Calculated properties

RuAs4 in No. 14, (010) facet, 10.2 Å slab; DFT (r2SCAN); surface energy γ 1.29 J/m²
corundum-type indium(III) oxide in No. 167, (0001) facet, 4.9 Å slab; revPBE (remark: doubtful: it includes the strain energy of another functional's geometry); surface energy γ 0.98 J/m²
TiPdSi2 in No. 31, (100) facet, 5.9 Å slab; PET-MAD-S 1.6 (machine-learned potential); surface energy γ 1.40 J/m²
Al in Fm-3m, (110) surface, 5.7 Å film; DFT (r2SCAN) (remark: doubtful: it includes the strain energy of another functional's geometry); surface energy γ 0.98 J/m² [experimental value: Al (Fm-3m): mean surface energy 0.98 J/m² (crystal-vapor)]
InSb (indium antimonide) in No. 59, (010) facet, 17.5 Å slab; PW91 (remark: doubtful: it includes the strain energy of another functional's geometry); surface energy γ 0.27 J/m²
Tl3Cl2I in P-6m2, (11-20) surface, 4.6 Å film; DFT (LDA) (remark: doubtful: it includes the strain energy of another functional's geometry); surface energy γ 0.15 J/m²
B2 rhodium aluminide in No. 221, (110) facet, 17.0 Å slab; DFT-PBEsol (remark: doubtful: it includes the strain energy of another functional's geometry); surface energy γ 2.17 J/m²
ZnAs (zinc monoarsenide) in No. 61, (001) facet, 11.5 Å slab; PBEsol+U (remark: doubtful: it includes the strain energy of another functional's geometry); surface energy γ 0.51 J/m²
ZrN in P63/mmc, (10-10) surface, 8.2 Å film; DFT-PBEsol; surface energy γ 2.37 J/m²
3R-copper indium oxide, (11-20) facet, 8.4 Å slab; CHGNet 0.3.0 (machine-learned potential); surface energy γ 0.51 J/m²
InSe (indium monoselenide) in No. 58, (010) facet, 22.1 Å slab; PBE+D3(BJ) (remark: doubtful: it includes the strain energy of another functional's geometry); surface energy γ 0.68 J/m²
baddeleyite titanium dioxide, (001) facet, 4.9 Å slab; LDA+U (remark: doubtful: it includes the strain energy of another functional's geometry); surface energy γ 1.41 J/m² [experimental value: TiO2 (rutile, P42/mnm): mean surface energy 2.2 J/m² (anhydrous surface)]
Nb4C3 in R3m, (11-20) surface, 6.2 Å film; MACE-MPA-0 (machine-learned potential); surface energy γ 2.63 J/m²
cubic boron nitride, (110) facet, 15.3 Å slab; DFT (r2SCAN); surface energy γ 2.98 J/m²
BiSb (bismuth antimonide) in No. 160, (11-20) facet, 8.9 Å slab; DFT-PBE (remark: doubtful: it includes the strain energy of another functional's geometry); surface energy γ 0.23 J/m²
Co2HfSi2 in No. 139, (100) facet, 5.6 Å slab; MACE-MPA-0 (machine-learned potential); surface energy γ 2.42 J/m²